Computed values

[r2SCAN+rVV10] fluorinated monoclinic ZrO2(001), with 7.5 bridging F per nm², surface F atom (bonded to 2 Zr; 0.6 Å below the surface's top heavy atom; one of 4 alike): shortest bond length F-Zr = 2.14 Å, longest bond length F-Zr = 2.15 Å